Computed values

rev-vdW-DF2 run on pristine Co(0001), ordered monolayer of the phosphonic acid C6H7O3P (R-PO(OH)2 → RPO3* + H2, R = phenyl), 3.17 molecules per nm², 1 per cell (remark: not checked against measurements; uncertain by about 0.2 μB) finished: ΔM_spin of the FM slab upon adsorption = 0.3 μB per molecule